With PET-MAD-S 1.6 (machine-learned potential), we obtain for a neutral S-on-Nb antisite (13-fold site) in Nb5S2 [P-1] (28-atom cell, Nb-rich) a formation enthalpy of 2.17 eV. Calculations on a neutral As-on-Pt antisite defect (AsPt) in YPtAs [P6_3/mmc] (36-site supercell, all Δμ = 0 relative to the elemental phases) with HSE06 (remark: doubtful: it includes the strain energy of another functional's geometry) yield a formation enthalpy of 2.74 eV. Calculations on a neutral Al-on-Ag antisite defect (AlAg) (next to 5 Ag and 7 Al) in Ag3Al5 [P2/m] (32-atom supercell, Ag-rich conditions) with PET-OMAD-S (machine-learned potential) yield a formation enthalpy of 0.52 eV. Calculations on a neutral Ta vacancy in TaW3N4 [Pmm2] (32-atom cell, from the pure elements) with PBEsol yield a formation enthalpy of 0.69 eV.